Compound  Space group  System  Functional  Remark  Surface energy [J/m²]
Mg3Y4Bi  R-3m  (11-20) surface, 8.0 Å film  PBEsol  -  0.95
AlIr8(001) surface  #139  thickness t = 3.8 Å  PET-OMat-S (machine-learned potential)  -  2.62
Bi2Te2Se(100) surface  #11  thickness t = 12.3 Å  HISS  doubtful: it includes the strain energy of another functional's geometry  0.11
SrCu3  R-3m  (11-20) surface, 4.2 Å film  PBEsol  -  1.05
PbO2(001) surface  #12  thickness t = 8.4 Å  HISS  doubtful: it includes the strain energy of another functional's geometry  0.94
MoTi2CrN4(11-20) surface  #156  thickness t = 7.0 Å  r²SCAN  doubtful: it includes the strain energy of another functional's geometry  2.33
BaTiRhP2  I-4m2  (100) surface, 5.9 Å film  r²SCAN  doubtful: it includes the strain energy of another functional's geometry  1.45
TaW4Mo4  I4/mmm  (100) surface, 14.2 Å film  HSE12s  doubtful: it includes the strain energy of another functional's geometry  4.20
Cu3InO2(110) surface  #64  thickness t = 6.9 Å  HSEsol  doubtful: it includes the strain energy of another functional's geometry  0.60
BiMnO4(110) surface  #141  thickness t = 5.1 Å  SevenNet-0 (machine-learned potential)  -  0.36
CuTiZr(100) surface  #107  thickness t = 9.2 Å  PET-OMat-S (machine-learned potential)  -  1.86
AlAu(010) surface  #62  thickness t = 3.5 Å  PBEsol  -  1.22
V2Mo13  P-1  (110) surface, 8.3 Å film  r2SCAN+SOC  doubtful: it includes the strain energy of another functional's geometry  3.50
Ga3Co4Ge(110) surface  #123  thickness t = 4.0 Å  HSE06  doubtful: it includes the strain energy of another functional's geometry  0.74
RhIr2(10-10) surface  #164  thickness t = 9.3 Å  HISS  doubtful: it includes the strain energy of another functional's geometry  3.29
RbCsH2Cl4(100) surface  #97  thickness t = 7.2 Å  SG4  doubtful: it includes the strain energy of another functional's geometry  0.07